{"formula": "SnSi3C2Ge2", "sg": "Cm", "case": "+1% biaxial strain in the (010) plane", "xc": "PBEsol", "computed E_gap [eV]": 0.0}
{"formula": "SrMnSi2", "sg": "I4/mmm", "case": "at 8 GPa", "xc": "SCAN", "spin polarisation near the Fermi level [%]": -28.39, "max. atomic spin moment ms [μ_B]": 2.501}
{"formula": "TaCrN2", "sg": "P4/mmm", "xc": "optB86b-vdW", "computed E_gap [eV]": 0.0}
{"formula": "NbCrSi", "sg": "P3m1", "xc": "PBEsol", "mean atomic volume [Å3/atom]": 15}
{"formula": "Nd2NiO4", "sg": "Fmmm", "case": "at 5 GPa", "xc": "PBEsol", "computed E_gap [eV]": 0.0}
{"formula": "Li2NiMn3O8", "sg": "R-3m", "case": "+1% biaxial strain in the (0001) plane", "xc": "LDA+U", "remark": "not the ground state", "magnetization M [μB per atom]": 0.8, "experiment": "unstrained LiNi0.5Mn1.5O4 (alloy, spinel): saturation moment per atom 0.469 μB (4.2 K)"}
{"formula": "SrH2", "sg": "Pnma", "case": "on the lattice of BaH2", "xc": "PBE", "computed direct gap Eg,dir [eV]": 3.661}
{"formula": "HfVO4", "sg": "Cmmm", "case": "-1.5% biaxial strain in the (001) plane", "xc": "PBEsol", "longest center-to-vertex distance in the V coordination polyhedron [Å]": 1.964, "strain along the (001) plane normal [%]": 1.248}